a free-standing (110) film of 8 cation layers cut from polar orthorhombic (Pca21) HfO2, polar axis c, at -3% biaxial strain, bare
functional: one-shot HSE06 on r2SCAN+rVV10 orbitals and geometries
remark: not checked against measurements; it may have no barrier to the lower form; only metastable; the k-mesh can miss a band edge
electron affinity (from the bulk band edge, mean of both faces): 0.63 eV

t-ZrO2 (101) slab in vacuum (P42/nmc, 2 cation layers), Miller indices referred to a 3.6 × 3.6 × 5.2 Å cell, 4 H2O adsorbed per 45 Å² surface cell on each side
functional: HSE06 on r2SCAN+rVV10 geometries
remark: not checked against measurements; sensitive to the arrangement of H; the k-mesh can miss a band edge
electron affinity (from the bulk band edge, mean of both faces): 1.04 eV

freestanding Hf0.5Zr0.5O2 membrane with (010) faces and 8 cation layers, derived from the polar oIII polymorph (Pca2_1), c as the polar axis, Hf layers alternating with Zr layers, each surface carrying 2 adsorbed H2O per 27 Å²
functional: r2SCAN+rVV10
remark: not checked against measurements; sensitive to the arrangement of H; the k-mesh can miss a band edge
electron affinity (from the bulk band edge, mean of both faces): 2.41 eV